Simulation summary

CuGaTeS (space group Cc, No. 9) by r2SCAN+rVV10 → density 5.45 g/cm³, energy above competing phases 37 meV/atom, cohesive energy 3.67 eV/atom
MgHgSn2P4 (space group I-4, No. 82) by QSGW with the vertex → band gap by QSGW with the vertex 1.37 eV, least direct gap by QSGW with the vertex 1.37 eV
Li2BaAs (space group P4/nmm, No. 129), (101) surface by r2SCAN+rVV10 → surface energy 0.64 J/m2
Hf4BN2 (space group C2/m, No. 12) by r2SCAN meta-GGA → volume 14.1 Å³/atom
MgHg2Te3 (space group Cc, No. 9) by r2SCAN+rVV10 → volume 34.3 Å³/atom
NiRu (space group P4/mmm, No. 123), (101) surface, spin polarization neglected by r2SCAN meta-GGA → surface energy 2.24 J/m2
YMnSn2 (space group Pbam, No. 55) by r2SCAN meta-GGA → largest atomic moment 3.95 μB, magnetisation 0.47 T, size of the spin polarisation at Fermi level 9 %, lead of parallel spins over the best other order 6 meV per magnetic atom
Cu5S4 (space group I-42m, No. 121) by r2SCAN+rVV10 → density 5.10 g/cm³, energy above competing phases 8 meV/atom, cohesive energy 3.93 eV/atom, states at Fermi level 0.63 per eV per atom
Cd2Si(P2O7)2 (space group C2/c, No. 15) by DD-RSH-CAM with spin-orbit coupling → calculated excess of the least direct gap over the band gap by DD-RSH-CAM 0.07 eV
Er2Ni12Ge7 (space group P-6, No. 174), (21-31) surface, spin polarization neglected by r2SCAN meta-GGA → surface energy 1.64 J/m2
BaRu2Ge2 (space group Fddd, No. 70) by r2SCAN meta-GGA → calculated band gap 0.00 eV
TbMg4O(BO3)3 (space group Cm, No. 8) by r2SCAN meta-GGA → formation energy -3.00 eV/atom